First-principles data

We ran HSE06 on a La–Mg defect pair ($\mathrm{La_{Hf}}$–$\mathrm{Mg_{Hf}}$) in o-hafnium(IV) oxide (Pca2$_{1}$) (minimum-energy configuration at every charge state) (remark: the pair may not be bound; not checked against measurements) and found that its ε(-1/-3) − E$_{v}$ is 1.76 eV, its pressure derivative of the (-1/-3) level position above the valence-band maximum is 13 meV/GPa and its pressure derivative of the (-1/-3) level depth below the conduction-band minimum is -5 meV/GPa.
We ran HSE06 on La on Sn's site in Zn2SnO4 (P4122) (remark: less sure for a partly filled d or f shell; a charge may not be stable; the host's gap may be too narrow; not checked against measurements) and found that its ε(0/-1) − E$_{v}$ is 0.80 eV and its E$_{c}$ − ε(0/-1) is 2.51 eV.
We ran DD-RSH-CAM on Re on Ge's site in Ge4Se3S (P-1) (an ordered alloy, on the 2i site with 1 S + 2 Se neighbours at a mean 2.53 Å) (remark: spin-orbit coupling matters here, and is left out; less sure for a partly filled d or f shell) and found that its ε(+1/0) − E$_{v}$ is 0.29 eV, its E$_{c}$ − ε(+1/0) is 1.12 eV, its ε(0/-1) − E$_{v}$ is 0.65 eV and its E$_{c}$ − ε(0/-1) is 0.77 eV.
We ran HSE06 on a B–Fe defect pair ($\mathrm{B_{Ga}}$–$\mathrm{Fe_{Ga}}$) in gallium mononitride (minimum-energy configuration at every charge state) (remark: not checked against measurements) and found that its ε(+1/0) − E$_{v}$ is 0.27 eV, its pressure derivative of the (+1/0) level position above the valence-band maximum is -37 meV/GPa and its pressure derivative of the (+1/0) level depth below the conduction-band minimum is 75 meV/GPa.
We ran HSE06 on a Zn–vacancy defect pair ($\mathrm{Zn_{In}}$–$\mathrm{V_{In}}$) in bixbyite diindium trioxide (6-fold O-coordinated In site (mean distance 2.18 Å) and 6-fold O-coordinated In site (mean distance 2.19 Å), total magnetic moment 3 μB for q = +1 and 2 μB for q = 0) (remark: the same atoms are lower as another defect; the spin is unsure) and found that its ε(+1/0) − E$_{v}$ is 0.77 eV and its E$_{c}$ − ε(+1/0) is 1.84 eV.
We ran DD-RSH-CAM on the O interstitial in ordered AlSb$_{0.5}$As$_{0.5}$ (P-4m2) (atomically ordered alloy) (remark: not converged with the cell's size; a lower state may be missing; spin-orbit coupling matters here, and is left out; this method missed its lab check) and found that its ε(0/-1) − E$_{v}$ is 0.43 eV and its E$_{c}$ − ε(0/-1) is 1.00 eV.
When interstitial Pt in GaAl7N8 (Cm) (an ordered alloy) is calculated with r2SCAN with HSE06 band edges (remark: a lower state may be missing; spin-orbit coupling matters here, and is left out; less sure for a partly filled d or f shell; an unsure finite-size correction; the host's gap may be too narrow), the ε(+4/+3) − E$_{v}$ is 0.62 eV and the E$_{c}$ − ε(+4/+3) is 4.61 eV.
We ran DD-PBE0 on r2SCAN geometries on an added Ir atom in a-SrTiO$_{3}$ (averaged over the lowest-energy site in each cell) (remark: not checked against measurements; a learned potential made the glass) and found that its ε(+3/+2) − E$_{v}$ is 2.64 eV, its ε(+2/+1) − E$_{v}$ is 2.74 eV and its ε(+1/-1) − E$_{v}$ is 3.88 eV.
When Be-site W in wurtzite beryllium monoxide (P6$_{3}$mc) is calculated with DD-RSH-CAM (remark: spin-orbit coupling matters here, and is left out; less sure for a partly filled d or f shell; the host's gap may be too wide), the ε(-2/-3) − E$_{v}$ is 9.80 eV, the E$_{c}$ − ε(-2/-3) is 1.86 eV, the ε(-3/-4) − E$_{v}$ is 10.14 eV and the E$_{c}$ − ε(-3/-4) is 1.52 eV.
When Re on Al's site in Al8SbAs7 (F-43m) (an ordered alloy, on the 16e site with 3 As + 1 Sb neighbours at a mean 2.49 Å) is calculated with DD-RSH-CAM (remark: spin-orbit coupling matters here, and is left out; less sure for a partly filled d or f shell; a charge may not be stable), the ε(+2/+1) − E$_{v}$ is 0.21 eV, the E$_{c}$ − ε(+2/+1) is 1.57 eV, the ε(0/-1) − E$_{v}$ is 1.76 eV and the E$_{c}$ − ε(0/-1) is 0.03 eV.
We ran HISS on the Fe interstitial in gallium monoarsenide (N↑ − N↓ equivalent to 4 μB at q = +2 and 3 μB at q = +1, higher-lying local minimum at q = +2) (remark: this method missed its lab check) and found that its ε(+2/+1) − E$_{v}$ is 0.09 eV and its E$_{c}$ − ε(+2/+1) is 1.63 eV.
We ran HISS on vanadium (V, which isn't a vacancy) on Ga's site in β-Ga2O3 (C2/m) (on the Ga site with 6 O neighbours at a mean 2.00 Å, net spin 0 μB at charge +2 and 1 μB at charge +1, in a metastable form at charge +2) (remark: this method missed its lab check) and found that its ε(+2/+1) − E$_{v}$ is 1.11 eV and its E$_{c}$ − ε(+2/+1) is 4.28 eV.
We ran HISS on the N interstitial in monoclinic zirconium(IV) oxide (P2$_{1}$/c) (N↑ − N↓ equivalent to 0 μB at q = +5 and 1 μB at q = +4, higher-lying local minimum at q = +5) (remark: one charge is never the lowest (negative U); an unsure charge correction; the host itself traps this carrier about as well; this method missed its lab check) and found that its ε(+5/+4) − E$_{v}$ is 0.72 eV and its E$_{c}$ − ε(+5/+4) is 5.41 eV.
When a Ga–vacancy defect pair ($\mathrm{Ga_{Al}}$–$\mathrm{V_{O}}$) in θ-aluminum(III) oxide (C2/m) (minimum-energy configuration at every charge state) is calculated with HSE06 (remark: not checked against measurements), the ε(0/-1) − E$_{v}$ is 6.34 eV, the pressure derivative of the (0/-1) level position above the valence-band maximum is 18 meV/GPa and the pressure derivative of the (0/-1) level depth below the conduction-band minimum is 28 meV/GPa.
We ran r2SCAN+rVV10 with HSE06 band edges + a hydrogenic model with r2SCAN's band mass on Al-site Si in ordered Ga$_{0.5}$Al$_{0.5}$Sb (P-4m2) (atomically ordered alloy) (remark: spin-orbit coupling matters here, and is left out; not converged with the cell's size; this method missed its lab check) and found that its ε(+1/0) − E$_{v}$ is 1.08 eV and its E$_{c}$ − ε(+1/0) is 0.01 eV.
When Al-site Cu in ordered In$_{0.25}$Al$_{0.75}$P (P-43m) (atomically ordered alloy) is calculated with r2SCAN with HSE06 band edges (remark: not converged with the cell's size; less sure for a partly filled d or f shell; a charge may not be stable; the host's gap may be too narrow; this method missed its lab check), the ε(+1/0) − E$_{v}$ is 0.09 eV and the E$_{c}$ − ε(+1/0) is 2.31 eV.
We ran r2SCAN on a Ga–vacancy defect pair ($\mathrm{Ga_{Si}}$–$\mathrm{V_{Si}}$) in 4H-carborundum (P6$_{3}$mc) (both defect sites at hexagonal (h) Si positions, net magnetization 1 μB in charge state 0 and 2 μB in charge state -1, with charge state -1 in a metastable structure) (remark: the same atoms are lower as another defect; may be a broken-symmetry spin state; the spin is unsure; the pair isn't bound at some charges; this method missed its lab check) and found that its ε(0/-1) − E$_{v}$ is 0.45 eV and its E$_{c}$ − ε(0/-1) is 2.16 eV.
When the Ag interstitial in antimonselite (diantimony triselenide) is calculated with r2SCAN+rVV10 with HSE06 band edges (remark: a lower state may be missing; less sure for a partly filled d or f shell; a charge may not be stable), the ε(+3/+1) − E$_{v}$ is 0.23 eV and the E$_{c}$ − ε(+3/+1) is 1.18 eV.
When an adatom of Al on free-standing puckered monolayer SnSe is calculated with dielectric-dependent range-separated hybrid r2SCAN (remark: such values missed their lab check), the ε(+2/+1) − E$_{v}$ is 0.21 eV, the E$_{c}$ − ε(+2/+1) is 1.98 eV, the CTL (+2/+1) w.r.t. vacuum is -4.87 eV, the ε(+1/-1) − E$_{v}$ is 1.49 eV, the E$_{c}$ − ε(+1/-1) is 0.70 eV and the CTL (+1/-1) w.r.t. vacuum is -3.59 eV.
When Te-site Ca in paratellurite (tellurium(IV) oxide) is calculated with DD-RSH-CAM (remark: the host's gap may be too wide), the ε(0/-2) − E$_{v}$ is 1.65 eV and the E$_{c}$ − ε(0/-2) is 3.32 eV.
When an extra Sc atom in organosilicate glass (SiCOH) with one methyl group to three Si (averaged over the lowest-energy site in each cell) is calculated with r2SCAN+rVV10 on r2SCAN geometries (remark: not checked against measurements; the glass is a bond-switching model), the ε(+2/+1) − E$_{v}$ is 2.04 eV and the ε(+1/0) − E$_{v}$ is 4.60 eV.
When a S–vacancy defect pair ($\mathrm{S_{Si}}$–$\mathrm{V_{Si}}$) in elemental silicon (minimum-energy configuration at every charge state) is calculated with HSE06 (remark: the spin is unsure), the ε(+1/0) − E$_{v}$ is 0.57 eV, the pressure derivative of the (+1/0) level position above the valence-band maximum is -48 meV/GPa and the pressure derivative of the (+1/0) level depth below the conduction-band minimum is 30 meV/GPa.
We ran HISS on Ti-site vanadium in anatase titanium(IV) oxide (I4$_{1}$/amd) (total magnetic moment 0 μB for q = +1 and 1 μB for q = 0) (remark: this method missed its lab check) and found that its ε(+1/0) − E$_{v}$ is 2.08 eV and its E$_{c}$ − ε(+1/0) is 2.38 eV.
When In-site Nb in indium monophosphide (minimum-energy configuration at every charge state) is calculated with r2SCAN, the ε(+1/0) − E$_{v}$ is 0.46 eV, the pressure derivative of the (+1/0) level position above the valence-band maximum is -8 meV/GPa and the pressure derivative of the (+1/0) level depth below the conduction-band minimum is 93 meV/GPa.
When a F–Ti defect pair ($\mathrm{F_{O}}$–$\mathrm{Ti_{Hf}}$) in hafnon (hafnium(IV) silicate) (minimum-energy configuration at every charge state) is calculated with r2SCAN (remark: not checked against measurements), the ε(+1/0) − E$_{v}$ is 2.84 eV, the pressure derivative of the (+1/0) level position above the valence-band maximum is 28 meV/GPa and the pressure derivative of the (+1/0) level depth below the conduction-band minimum is -3 meV/GPa.
We ran HSE06 on Al-site Ru in normal spinel magnesium aluminium oxide (remark: less sure for a partly filled d or f shell; the host's gap may be too narrow) and found that its ε(+2/+1) − E$_{v}$ is 1.20 eV, its E$_{c}$ − ε(+2/+1) is 5.98 eV, its ε(+1/0) − E$_{v}$ is 2.78 eV, its E$_{c}$ − ε(+1/0) is 4.40 eV, its ε(0/-1) − E$_{v}$ is 4.42 eV and its E$_{c}$ − ε(0/-1) is 2.76 eV.
When Al-site Sr in ordered Ga$_{0.75}$Al$_{0.25}$P (P-43m) (atomically ordered alloy) is calculated with HSE06 (remark: not checked against measurements), the ε(0/-1) − E$_{v}$ is 0.66 eV and the E$_{c}$ − ε(0/-1) is 1.62 eV.
We ran HSE06 on a F–Ti defect pair ($\mathrm{F_{O}}$–$\mathrm{Ti_{Hf}}$) in ordered Hf$_{0.5}$Zr$_{0.5}$O$_{2}$ (Pc) (ordered alloy, lowest-energy configuration for each charge state) (remark: not checked against measurements) and found that its ε(0/-1) − E$_{v}$ is 4.84 eV, its pressure derivative of the (0/-1) level position above the valence-band maximum is 22 meV/GPa and its pressure derivative of the (0/-1) level depth below the conduction-band minimum is -11 meV/GPa.
When Hf-site Ni in 1T-hafnium(IV) sulfide is calculated with DD-RSH-CAM (remark: less sure for a partly filled d or f shell; a charge may not be stable; this method missed its lab check), the ε(0/-1) − E$_{v}$ is 0.37 eV, the E$_{c}$ − ε(0/-1) is 1.70 eV, the ε(-1/-2) − E$_{v}$ is 0.39 eV and the E$_{c}$ − ε(-1/-2) is 1.68 eV.
When Er on Y's site in rhombohedral YOF (R-3m) is calculated with HSE06 (remark: a charge may not be stable; the carriers may be the host's own; the host's gap may be too narrow; 4f levels left out), the ε(-1/-2) − E$_{v}$ is 6.34 eV and the E$_{c}$ − ε(-1/-2) is 0.30 eV.
When O adatom on free-standing monolayer SnO is calculated with r2SCAN+rVV10 (remark: the adatom has sunk in, nearly as a split interstitial; such values missed their lab check), the ε(+2/0) − E$_{v}$ is 0.17 eV, the E$_{c}$ − ε(+2/0) is 3.25 eV and the CTL (+2/0) w.r.t. vacuum is -5.69 eV.
We ran rev-vdW-DF2 on substitutional Zn on the Sn site adjacent to a S vacancy in freestanding single-layer 1T-SnS$_{2}$ (remark: the same atoms are lower as another defect; an unsure charge correction; such values missed their lab check) and found that its ε(+2/0) − E$_{v}$ is 0.09 eV, its E$_{c}$ − ε(+2/0) is 1.40 eV and its CTL (+2/0) w.r.t. vacuum is -6.86 eV.